At the HSE06 with PBEsol spin-orbit and vibrational shifts level, Cu2O grown in a hydrogen ambient (10^−2 bar, 1100 °C, anion share 1) with N at a doping level of 10^18 cm⁻³ and given a post-growth anneal at 400 °C (remark: hydrogen from H2 or its compound with the anion, whichever gives it the lower chemical potential) shows an acceptor level of 0.535 eV. At the VASP (PBEsol) level, CuGaSe2 doped to 10^15 cm⁻³ with beryllium and prepared at a growth temperature of 350 °C, a copper share of 0.83 and an anion share of 1 shows an acceptor level of 0.0408 eV and a supersaturation of -0.555 eV. At the HSE (33% exact exchange) level, GaN grown in a hydrogen ambient (10^0 bar, 1100 °C, anion share 1) with Mg at a doping level of 10^17.4 cm⁻³ and given a post-growth anneal at 1100 °C (remark: hydrogen from H2 or its compound with the anion, whichever gives it the lower chemical potential) shows an acceptor level of 0.461 eV. At the HSE06 with PBEsol spin-orbit and vibrational shifts level, magnesium-doped CuScO2 with a dopant concentration of 10^20.5 cm⁻³, annealed at 450 °C after growth at 450 °C, an anion share of 1, a copper share of 0.5 and a hydrogen partial pressure of 10^−0.5 bar (remark: hydrogen from H2 or its compound with the anion, whichever gives it the lower chemical potential) shows an acceptor level of 0.256 eV.